1. W-substitutional Mg in freestanding ML 2H-WSe2: rev-vdW-DF2 (remark: such values missed their lab check) (+/0) thermodynamic transition level above the valence band edge -0.04 eV, (+/0) thermodynamic transition level below the conduction band edge 1.64 eV, (+1/0) transition level referenced to vacuum -5.36 eV, (0/−) thermodynamic transition level above the valence band edge 0.79 eV, (0/−) thermodynamic transition level below the conduction band edge 0.80 eV, (0/-1) transition level referenced to vacuum -4.52 eV
2. rock-salt MgO, Bi-on-Mg substitution: r2SCAN with HSE06 band edges (remark: spin-orbit coupling matters here, and is left out; an unsure finite-size correction; the host's gap may be too narrow) (3+/2+) thermodynamic transition level above the valence band edge 1.31 eV, (3+/2+) thermodynamic transition level below the conduction band edge 5.23 eV, (2+/+) thermodynamic transition level above the valence band edge 1.69 eV, (2+/+) thermodynamic transition level below the conduction band edge 4.85 eV